| crystal | symmetry | case | functional | lowest optical phonon at the zone centre (negative if imaginary) [cm⁻¹] | mean electronic relative permittivity | long-wavelength refractive index (mean over directions) | observed |
|---|---|---|---|---|---|---|---|
| Nb2O5 | C2/m | +0.8% uniaxial strain along [100] | PBEsol | 86.95 | 4.249 | 2.061 | unstrained Nb2O5 (B, C2/c): refractive index 2.64 (at 632.8 nm) |